Simulation summary

Calculations on the 197Au nuclear gamma resonance (NGR) spectrum of Au₂IrSc₄ (R3̄m, #166) with r²SCAN yield a ΔE_Q(Au) of -0.15 mm/s, a zz component of the Au electric-field-gradient tensor in its principal axis system of -1.39 ×10²¹ V/m² and a η of the EFG at Au of 0.00.